Calculated properties

Within r²SCAN+rVV10, a shorted capacitor of polar (Pca21) Hf0.5Zr0.5O2 (001) between Ti-ended TiN(111) electrodes (8 cation planes thick, ordered alloy, rock-salt TiN strained to fit the film, abrupt single-domain model, polarization counted from cubic fluorite, with Zr in place of all the outermost cations at its top interface, polarized toward the top interface) (remark: not checked against measurements) is found to have an out-of-plane electric field in the film (negative if it opposes the polarization) of -2.9 MV/cm.

the short-circuited Rh/PbZr0.5Ti0.5O3/Rh heterostructure (tetragonal P4mm film, all layers (001)-oriented) (16 cation planes thick, ending in (Zr,Ti)O2 below and PbO above, ordered alloy, fcc Rh strained to fit the film, single domain, polarized away from the top interface) was studied in LDA on r²SCAN+rVV10 geometries (remark: not checked against measurements; the electrode is strained by up to 6.0%; an interface reacted), where its out-of-plane electric field in the film (negative if it opposes the polarization) equals -1.4 MV/cm.